HSE06 with r2SCAN's spin-orbit shift predicts that the HfSSe/MoxW1−xS2 (x = 0.75) vdW heterojunction has a calculated energy gap of Mo0.75W0.25S2 of 2.06 eV and a calculated energy gap of HfSSe of 1.41 eV. r2SCAN+rVV10 with HSE06 band edges gives the PbI2/PbFI vdW heterojunction (remark: this method failed a lab check: barrier for holes) a valence-band edge of PbFI above that of PbI2 of -0.123 eV. r2SCAN+rVV10 predicts that the WN(0001) (P-6m2)/CaF2(111) (Fm-3m) interface (remark: this method failed a lab check: work of separation) has a work of separation of 0.784 J m-2. r2SCAN predicts that BaZnO2 (P3121) has a net magnetic moment μ of 0.00 μB/atom. r2SCAN+rVV10 with HSE06 band edges predicts that a TiN(100) (Fm-3m)/K2PtCl4(001) (P4/mmm) stack (remark: this method failed a lab check: a barrier's change between two metals on one substrate) has an electron Schottky barrier of 0.470 eV and a hole Schottky barrier of 2.60 eV. r2SCAN+rVV10 gives the TiSi2(010) (Cmcm)/Nb3Te(100) (Pm-3n) interface, lattice match 3 a work of separation of 3.22 J m-2, a shortest distance across the interface of 2.40 Å and an interfacial contact potential of 0.453 eV. r2SCAN+rVV10 gives InOBr on MoTe2 an E_b of 12.5 meV Å⁻², an interlayer spacing of 3.68 Å and an interfacial dipole shift of 0.0210 eV. r2SCAN with HSE06 band edges gives TaSi2 on ZnS(001) (remark: this method failed a lab check: a barrier's change between two contacts on one III–V crystal; this method failed a lab check: a barrier's change between two nitrides or other such compounds on Si or Ge) an electron Schottky barrier of 1.22 eV and a hole Schottky barrier of 2.14 eV. r2SCAN with hybrid band edges gives the GaN–a-P0.7Hf0.3O2.35 interface (remark: a learned potential made the glass; this method failed a lab check: barrier for electrons) an electron tunneling barrier of 3.94 eV. a dielectric-dependent hybrid + spin-orbit coupling predicts that the β-(AlxGa1−x)2O3 (x = 0.125)–β-AlInxGa1−xO3 (x = 0.25) heterointerface on a (010) β-Ga2O3 substrate has a conduction-band edge of β-AlIn0.25Ga0.75O3 above that of β-Al0.25Ga1.75O3 of 0.361 eV, a calculated energy gap of β-Al0.25Ga1.75O3 of 5.24 eV and a calculated energy gap of β-AlIn0.25Ga0.75O3 of 5.73 eV. r2SCAN+rVV10 predicts that the PtSe2(0001) (P-3m1)/Ag3AsS4(010) (Pmn21) interface has a shortest distance across the interface of 2.83 Å and an interface dipole (ID) of -0.354 eV. r2SCAN+rVV10 with HSE06 band edges gives the Bi2Se3/WSeS vdW heterojunction (remark: this method failed a lab check: barrier for holes) a valence-band edge of WSeS above that of Bi2Se3 of 0.386 eV.